DFT results

a-InGaZnO4 model prepared by cooling at 3 K/ps, O atom (neighbours Zn at 2.14 Å (which has 4 O), In at 2.28 Å (6 O), In at 2.30 Å (6 O), In at 2.33 Å (6 O), In at 2.42 Å (6 O)), pristine, quenched model 4, 1 eV broadening, energies calibrated against the measured ZnO peak by r²SCAN with half a core hole (remark: not checked against measurements; a learned potential made the glass) => O K-edge XAS peak cross-section (1st of 2 peaks) 1.42 Mb, σ_peak (O K-edge, 2nd of 2 peaks) 0.80 Mb